According to r²SCAN, hilgardite-type Ca$_2$B$_5$O$_9$Br has an elastic constant (C11) of 138 GPa, an elastic constant (C12) of 14.0 GPa, an elastic constant (C13) of 44.9 GPa, an elastic constant (C22) of 129 GPa, an elastic constant (C23) of 54.3 GPa and an elastic constant (C33) of 208 GPa.